Computed values

diamond cubic Si (space group Fd-3m), Rh on Si's site, neutral, 1 unpaired electron by r²SCAN + T-matrix and Boltzmann transport (remark: this method missed its lab check; leaves out scattering by the defect's spin or reorientation; rough, as its electronic state depends on the k-points) -> lattice thermal conductivity κ<sub>L</sub> (300 K, 1e17 defects/cm³) 162 W/mK, lattice thermal conductivity at 300 K for a defect concentration of 1 × 10¹⁸ cm⁻³ 148 W/mK, phonon thermal conductivity at 300 K and a defect density of 1 × 10¹⁹ cm⁻³ 108 W/mK, κ<sub>ph</sub> (T = 300 K, N<sub>def</sub> = 1 × 10²⁰ cm⁻³) 48.5 W/mK